| crystal | case | method | average Bader charge of Si [e] | average Bader charge of Hf [e] | average Bader charge of Ce [e] | average Bader charge of O [e] |
|---|---|---|---|---|---|---|
| silicon- and cerium-codoped HfO2, space group Pbcn (No. 60), cation-site fractions 6.25% Si and 6.25% Ce | unstressed, disorder represented by a single Hf28Si2Ce2O64 quasirandom cell | r2SCAN+rVV10 | 3.30 | 2.73 | 2.44 | -1.38 |